Crystal, Symmetry, Theory, Remark, Heat of formation [eV per atom]
tetragonal Ba2RuMgN, "P4/mmm, tetragonal", PBEsol, -, -0.22
Lu3Sc3P2As3Sb, Cm, HSE06, -, -1.56
MgGe2, P6/mmm, HSE06, doubtful: it relaxed to a cell whose proportions differ from the given one's by over 8%, 0.12
cubic HfMnRhGe, "F-43m, cubic", PBEsol, -, -0.52
Mg2CdHg2Te5, C222, r²SCAN+rVV10, -, -0.57
orthorhombic Ru5RhAl6, "Cmmm, orthorhombic", PBEsol, -, -0.71
MoTa2SnSe8, P2/m, r²SCAN+rVV10, -, -0.72
orthorhombic P2S2Se, "Immm, orthorhombic", revTPSS, doubtful: it includes the strain energy of another functional's geometry, 0.16